Simulation summary

| Compound | Symmetry | Case | Method | Remark | Result |
|---|---|---|---|---|---|
| CaAuIn | Pnma | - | r2SCAN+rVV10 | - | shear modulus 25 GPa; Young's modulus 68 GPa |
| Ba$_{2}$Ir$_{3}$O$_{8}$ | R$\bar{3}$m, No. 166 | - | DFT (r2SCAN) | - | energy of formation -1.54 eV/atom |
| C$_{6}$Nb$_{5}$Zr | C2/m, No. 12 | (10$\bar{1}$) slab | DFT (r2SCAN) | - | work function 3.49 eV |
| monoclinic Sm<sub>3</sub>OSF<sub>5</sub> | Pm | - | DFT (r2SCAN) | 4f moments left out | net moment 0.00 μB/atom |